initially bare monoclinic WO3(001), after replacing 3.7 O per nm² by 2 Br each, reaction O(surface) + 2 HBr(g) → 2 Br(surface) + H2O(g), 1.08 nm² cell
functional: r²SCAN+rVV10
remark: not checked against measurements
mean reaction energy (from zero up to this coverage): -0.89 eV
mean reaction energy (from 2.8 per nm² up to this coverage): -1.21 eV

initially bare Ir(100), after adsorbing 13.6 O per nm², reaction O(g) → O(surface), 1.18 nm² cell
functional: rev-vdW-DF2//r²SCAN+rVV10
remark: r2SCAN+rVV10 missed its lab check
mean reaction energy (from zero up to this coverage): -4.80 eV

initially bare Pd(111), after adsorbing 1.3 Br per nm², reaction 1/2 Br2(g) → Br(surface), 0.79 nm² cell
functional: RPBE//r²SCAN+rVV10
remark: r2SCAN+rVV10 missed its lab check; its electronic state is in doubt; r2SCAN+rVV10's magnetism here may be an artefact
mean reaction energy (from zero up to this coverage): -1.30 eV

initially bare 4H-SiC(11-20), after adsorbing 1.9 Br per nm², reaction HBr(g) → Br(surface) + 1/2 H2(g), 1.07 nm² cell
functional: RPBE//r²SCAN+rVV10
remark: r2SCAN+rVV10 missed its lab check on metals
mean reaction energy (from zero up to this coverage): -0.90 eV

restructured bare (0001) surface of β-Si$_{3}$N$_{4}$ following adsorption of 5.3 hydrogen atoms per square nanometer, reaction H(g) → H(surface), surface unit cell of 1.50 nm²
functional: HSE06//r²SCAN+rVV10
remark: not checked against measurements; a rebuilt layer, which a real surface needn't reach; its edge-sharing tetrahedra may be unusually reactive
mean reaction energy (from zero up to this coverage): -3.61 eV

rearranged form of bare C54-TiSi2(001), after adsorbing 5.1 F per nm², reaction F(g) → F(surface), 1.57 nm² cell
functional: rev-vdW-DF2//r²SCAN+rVV10
remark: not checked against measurements; a rebuilt layer, which a real surface needn't reach
mean reaction energy (from zero up to this coverage): -5.62 eV

hexagonal La$_{2}$O$_{3}$(0001) surface, bare to begin with, after 1.7 O per nm² were each replaced by 2 F, reaction O(surface) + 2 HF(g) → 2 F(surface) + H2O(g), surface unit cell of 1.20 nm²
functional: HSE06//r²SCAN+rVV10
remark: not checked against measurements
mean reaction energy (from zero up to this coverage): -2.50 eV
mean reaction energy (from 0.8 per nm² up to this coverage): -2.70 eV

S/Au(100) with 3.0 S atoms nm⁻² adsorbed on the originally clean surface, reaction S(g) → S(surface), surface unit cell of 1.34 nm²
functional: r²SCAN+rVV10
remark: this method missed its lab check
mean reaction energy (from zero up to this coverage): -3.96 eV

NH$_{2}$-functionalized reconstructed α-cristobalite SiO$_{2}$(101) after adsorbing 0.6 HF per square nanometre, reaction HF(g) → HF(surface, split or whole), surface unit cell of 1.63 nm²
functional: RPBE//r²SCAN+rVV10
remark: not checked against measurements; the surface is metastable, as it has a lower form
mean reaction energy (from zero up to this coverage): -1.04 eV

Ge(111):H (1 ML H on the top Ge atoms) after adsorption of 2.4 O per nm², reaction O(g) → O(surface), surface unit cell of 1.25 nm²
functional: RPBE//r²SCAN+rVV10
remark: r2SCAN+rVV10 missed its lab check on metals
mean reaction energy (from zero up to this coverage): -5.20 eV

rearranged form of fluorinated α-Al2O3(1-102), with terminal F and bridging F, after adsorbing 3.3 HF per nm², reaction HF(g) → HF(surface, split or whole), surface unit cell of 1.22 nm²
functional: HSE06//r²SCAN+rVV10
remark: not checked against measurements; a rebuilt layer, which a real surface needn't reach
mean reaction energy (from zero up to this coverage): -1.32 eV
mean reaction energy (from 1.6 per nm² up to this coverage): -1.40 eV

initially bare HfN(100), after adsorbing 1.2 F per nm², reaction 1/2 F2(g) → F(surface), 0.81 nm² cell
functional: rev-vdW-DF2//r²SCAN+rVV10
remark: not checked against measurements
mean reaction energy (from zero up to this coverage): -5.17 eV

initially bare rutile GeO2(110), after replacing 8.4 O per nm² by S, reaction O(surface) + H2S(g) → S(surface) + H2O(g), surface unit cell of 1.07 nm²
functional: rev-vdW-DF2//r²SCAN+rVV10
remark: not checked against measurements; a rebuilt layer, which a real surface needn't reach; sensitive to the slab's thickness
mean reaction energy (from zero up to this coverage): 0.06 eV
mean reaction energy (from 5.6 per nm² up to this coverage): 0.24 eV

N/Nb(110) with 19.6 N atoms nm⁻² adsorbed on the originally clean surface, reaction N(g) → N(surface), surface unit cell of 0.92 nm²
functional: rev-vdW-DF2//r²SCAN+rVV10
remark: r2SCAN+rVV10 missed its lab check
mean reaction energy (from zero up to this coverage): -7.64 eV

GaN(0001), with NH2 on three in four of the top Ga atoms and NH3 on the rest, after replacing 2.9 NH2 per nm² by Cl, reaction NH2(surface) + 1/2 Cl2(g) → Cl(surface) + 1/2 N2(g) + H2(g), 1.05 nm² cell
functional: RPBE//r²SCAN+rVV10
remark: not checked against measurements; the polar slab has an unscreened field
mean reaction energy (from zero up to this coverage): -1.18 eV

pristine p(2×2)-reconstructed Si$_{0.5}$Ge$_{0.5}$(100) slab with tilted dimers after O adsorption at 9.8 per nm², reaction 1/2 O2(g) → O(surface), surface unit cell of 1.23 nm²
functional: rev-vdW-DF2//r²SCAN+rVV10
remark: r2SCAN+rVV10 missed its lab check on metals; a rebuilt layer, which a real surface needn't reach; one random arrangement of the alloy
mean reaction energy (from zero up to this coverage): -4.01 eV
mean reaction energy (from 6.5 per nm² up to this coverage): -4.01 eV

pristine rutile SnO$_{2}$(110) after substitution of 2 F for each of 2.3 O/nm², reaction O(surface) + F2(g) → 2 F(surface) + 1/2 O2(g), surface unit cell of 1.29 nm²
functional: RPBE//r²SCAN+rVV10
remark: not checked against measurements; sensitive to the slab's thickness
mean reaction energy (from zero up to this coverage): -4.50 eV

F/Ag(111) with 10.4 F atoms nm⁻² adsorbed on the originally clean surface, reaction HF(g) → F(surface) + 1/2 H2(g), surface unit cell of 0.86 nm²
functional: r²SCAN+rVV10
remark: this method missed its lab check; a rebuilt layer, which a real surface needn't reach
mean reaction energy (from zero up to this coverage): 0.19 eV

Br/ZrN(100) with 9.5 Br atoms nm⁻² adsorbed on the originally clean surface, reaction 1/2 Br2(g) → Br(surface), surface unit cell of 0.84 nm²
functional: r²SCAN+rVV10
remark: not checked against measurements
mean reaction energy (from zero up to this coverage): -2.45 eV
mean reaction energy (from 7.2 per nm² up to this coverage): -1.65 eV